Q: What does ωB97M-V//ωB97X-D3(BJ) give for the reaction SnF4(C2H4)(g) + e⁻ → SnF4(g) + C2H4⁺(g) + 2e⁻ (remark: not checked against measurements)?
A: The thermochemical reaction threshold ΔE(0 K) is 10.60 eV.

Task: estimate the r2SCAN-D4//ωB97X-D3(BJ) result for the gas-phase electron-impact dissociative ionization e + Cu(O2CH)2 → Cu(O2CH)⁺ + O2CH + 2e (remark: not checked against measurements).
Answer: thermochemical reaction threshold ΔE(0 K) 12.34 eV

Q: What does B2GP-PLYP-D3(BJ)//ωB97X-D3(BJ) give for the gas-phase DI channel e⁻ + WCl2Br → 2e⁻ + WClBr⁺ + Cl (remark: not checked against measurements)?
A: The thermochemical reaction threshold ΔE(0 K) is 12.33 eV.

Q: What does r2SCAN-D4//ωB97X-D3(BJ) give for the reaction ReO3(NH2)(g) + e⁻ → ReO3(g) + NH2⁺(g) + 2e⁻ (remark: not checked against measurements)?
A: The thermochemical reaction threshold ΔE(0 K) is 15.12 eV.

Task: estimate the r2SCAN-D4//ωB97X-D3(BJ) result for the gas-phase ion-pair formation e⁻ + InH3(SMe2) → InH2(SMe2)⁺ + H⁻ + e⁻ (remark: not checked against measurements).
Answer: thermochemical reaction threshold ΔE(0 K) 7.98 eV

Task: estimate the B2GP-PLYP-D3(BJ)//ωB97X-D3(BJ) result for dissociative electron ionisation of an isolated SnH(CF3) molecule giving neutral Sn(CF3), H⁺ and 2 outgoing electrons (remark: not checked against measurements).
Answer: thermochemical reaction threshold ΔE(0 K) 16.08 eV

Q: What does PBE0-D3(BJ)//ωB97X-D3(BJ) give for Cl atom elimination from AlCl2(NH2) upon gas-phase electron capture to leave the AlCl(NH2)⁻ anion (remark: not checked against measurements)?
A: The thermochemical reaction threshold ΔE(0 K) is 3.37 eV.

Task: estimate the PBE0-D3(BJ)//ωB97X-D3(BJ) result for the gas-phase dissociative ionization e⁻ + GaCl3(NMe3) → GaCl3 + NMe3⁺ + 2 e⁻ (remark: not checked against measurements).
Answer: thermochemical reaction threshold ΔE(0 K) 9.18 eV

Q: What does B2GP-PLYP-D3(BJ)//ωB97X-D3(BJ) give for the gas-phase DI channel e⁻ + HfI2 → 2e⁻ + HfI⁺ + I (remark: not checked against measurements; includes a large, rough spin-orbit shift)?
A: The thermochemical reaction threshold ΔE(0 K) is 10.68 eV.

Q: What does B2GP-PLYP-D3(BJ)//ωB97X-D3(BJ) give for the gas-phase dissociative electron attachment e⁻ + Ir(SiH3)(CO) → Ir(CO) + SiH3⁻ (remark: not checked against measurements; includes a large, rough spin-orbit shift)?
A: The thermochemical reaction threshold ΔE(0 K) is 1.78 eV.

Task: estimate the PBE0-D3(BJ)//ωB97X-D3(BJ) result for the gas-phase DI channel e⁻ + AlHFCl → 2e⁻ + AlHF⁺ + Cl (remark: not checked against measurements).
Answer: thermochemical reaction threshold ΔE(0 K) 12.82 eV

Q: What does PBE0-D3(BJ)//ωB97X-D3(BJ) give for the gas-phase dissociative ionization e⁻ + HOBr → OH + Br⁺ + 2 e⁻ (remark: not checked against measurements)?
A: The thermochemical reaction threshold ΔE(0 K) is 13.79 eV.

Q: What does B2GP-PLYP-D3(BJ)//ωB97X-D3(BJ) give for the WO2 + H⁻ channel of DEA to gaseous WO2H (remark: not checked against measurements)?
A: The thermochemical reaction threshold ΔE(0 K) is 2.77 eV.

Q: What does B2GP-PLYP-D3(BJ)//ωB97X-D3(BJ) give for dissociative electron attachment to gas-phase TaF3(OH) forming OH⁻ and TaF3 (remark: not checked against measurements)?
A: The thermochemical reaction threshold ΔE(0 K) is 3.01 eV.

Task: estimate the B2GP-PLYP-D3(BJ)//ωB97X-D3(BJ) result for the gas-phase dissociative ionization e⁻ + AsHPh → AsPh + H⁺ + 2 e⁻ (remark: not checked against measurements).
Answer: thermochemical reaction threshold ΔE(0 K) 16.39 eV

Task: estimate the B2GP-PLYP-D3(BJ)//ωB97X-D3(BJ) result for the gas-phase dissociative ionization e⁻ + NiCl2(NHMe2) → NiCl(NHMe2)⁺ + Cl + 2 e⁻ (remark: not checked against measurements).
Answer: thermochemical reaction threshold ΔE(0 K) 10.89 eV